formula; space group; functional; remark; result
MgCdZnO3; P3m1; PBEsol; doubtful; hole effective mass m_h* harmonically averaged over directions 0.514 mₑ
HfSn4S3Se7; P3m1; r2SCAN; -; hole effective mass m_h* harmonically averaged over directions 0.298 mₑ
Ge2NiF6; P-3; rVV10; -; "hole effective mass m_h* harmonically averaged over directions 4.055 mₑ; largest local spin magnetic moment μ_spin 1.696 μB"
Sr4PbTe5; I4/mmm; optB88-vdW; -; hole effective mass m_h* harmonically averaged over directions 0.227 mₑ
ordered Mg0.5Hg0.25Zn0.25Se; #121; GLLB-SC; -; hole effective mass m_h* harmonically averaged over directions 0.382 mₑ
Ag5Ba2BiS6; #12; PBEsol; -; "hole effective mass m_h* harmonically averaged over directions 1.086 mₑ; VRH shear modulus G 22.16 GPa; VRH-averaged elastic modulus E 59.24 GPa; Poisson's ratio ν_H in the Hill approximation 0.337; longitudinal wave speed c_L in a polycrystal 3.752 km/s; aggregate shear-wave velocity V_S 1.861 km/s"
AgBS2; #15; r2SCAN+D3(BJ); doubtful: it relaxed to a cell whose proportions differ from the given one's by over 8%; hole effective mass m_h* harmonically averaged over directions 0.683 mₑ
ordered Ge0.5Sn0.5Te0.5Se0.5; #8; LDA; doubtful: the gap is so narrow that the bands may be inverted; hole effective mass m_h* harmonically averaged over directions 0.195 mₑ
K2PdS2; Cmc21; LDA; doubtful; hole effective mass m_h* harmonically averaged over directions 1.519 mₑ
ordered Sr2SnTe0.5Se2.5; #12; r2SCAN; -; hole effective mass m_h* harmonically averaged over directions 0.458 mₑ
Cd3HgMg2S3Te3; #157; rMGGAC; -; hole effective mass m_h* harmonically averaged over directions 0.471 mₑ
GaVO4 (gallium vanadate); #63; AM05; -; hole effective mass m_h* harmonically averaged over directions 1.753 mₑ
LiRbSe2Zn; #119; r2SCAN; doubtful; hole effective mass m_h* harmonically averaged over directions 0.678 mₑ
CaCl4Pb; #123; r2SCAN; -; hole effective mass m_h* harmonically averaged over directions 1.199 mₑ
Al6As3GaP4; #160; LDA; -; hole effective mass m_h* harmonically averaged over directions 0.320 mₑ
ordered RhClI0.5Br1.5; #1; r2SCAN+D3(BJ); -; "hole effective mass m_h* harmonically averaged over directions 2.507 mₑ; Γ-point frequency of the computational cell's topmost phonon branch 297.8 cm-1; formation energy referenced to the C2/m phases of RhClI2 and RhClBr2 3.002 meV/atom"
ordered MgSn0.5Ge0.5As1.5P0.5; #1; mBJ; -; hole effective mass m_h* harmonically averaged over directions 0.311 mₑ
Ba2PtH4; I4/mmm; PBEsol; doubtful: two programs disagree under PBEsol; hole effective mass m_h* harmonically averaged over directions 1.193 mₑ
LaSeS; Cm; r2SCAN+SOC; doubtful; hole effective mass m_h* harmonically averaged over directions 0.624 mₑ
Cd2PbO4; C2/m; MVS; -; hole effective mass m_h* harmonically averaged over directions 1.433 mₑ
Ag2GeHgSTe3; #8; HSE06; -; "hole effective mass m_h* harmonically averaged over directions 0.206 mₑ; formation energy referenced to the I-42m phases of Ag2HgGeS4 and Ag2HgGeTe4 12.33 meV/atom"
Ga2Al2N3P; Cmm2; HSE06; doubtful; hole effective mass m_h* harmonically averaged over directions 0.516 mₑ
Cl6HgPb; #148; optB88-vdW; doubtful; hole effective mass m_h* harmonically averaged over directions 2.428 mₑ
Ca6HfS3Se5; #42; PBEsol; -; "hole effective mass m_h* harmonically averaged over directions 0.498 mₑ; VRH shear modulus G 32.24 GPa; VRH-averaged elastic modulus E 79.21 GPa; Γ-point frequency of the computational cell's topmost phonon branch 280.4 cm-1; formation energy referenced to the Fm-3m phases of Ca6HfS8 and Ca6HfSe8 9.350 meV/atom; Poisson's ratio ν_H in the Hill approximation 0.228"